Calculated properties

[DFT (PBEsol)] cubic PaNpO6 [Fm-3m]: volume = 17.9 Å³ per atom
[DD-r²SCANH with spin-orbit coupling] chalcopyrite AgAlS2 [I-42d]: computed band gap = 3.76 eV [measured: band gap = 3.13 eV (chalcopyrite)]